The (01-12) face of magnesium sulphide (MgS) (space group R3m, #160) (top layer half a plane of Mg, then S, Mg and S, from the bulk band edges) was studied in DFT (r2SCAN), where its electron affinity χ equals 2.70 eV.
the (0 0 1) Sr2GaNbO6 surface (space group I4/m, #87) (top layer GaNbO4, then Sr2O2, from the bulk band edges) was studied in hybrid DFT (HSE06), where its electron affinity χ equals 2.15 eV.
the (1 1 0) Mg3ZnSe4 surface (space group P-43m, #215) (top layer Mg2Se2, then MgZnSe2, from the bulk band edges) was studied in hybrid DFT (HSE06), where its electron affinity χ equals 3.39 eV.
The (001) surface of K2CdPb (space group Cmcm) (ending in Cd over K2Pb, from the bulk band edges) was studied in DFT (r2SCAN), where its electron affinity χ equals 3.14 eV.
The (130) surface of BaCuScSeS2 (space group Cmcm) (ending in Cu over Ba, from the bulk band edges) was studied in DFT (r2SCAN), where its electron affinity χ equals 2.81 eV.
the (2 1 0) luzonite-type In3GaAs4 surface (space group P-43m, #215) (top layer As, then 2 In, from the bulk band edges) was studied in hybrid DFT (HSE06), where its electron affinity χ equals 4.36 eV.
Within hybrid DFT (HSE06), the (0 0 1) Zn2SnSe4 surface (space group I-42m, #121) (top layer half a plane of Sn, then 2 Se, from the bulk band edges) is found to have an electron affinity χ of 3.71 eV.
The (1 0 1) face of neodymium sesquitelluride (Nd2Te3) (space group Pnma, #62) (top layer Te, then Te and Te, from the bulk band edges) was studied in hybrid DFT (HSE06) (remark: 4f levels left out), where its electron affinity χ equals 5.17 eV.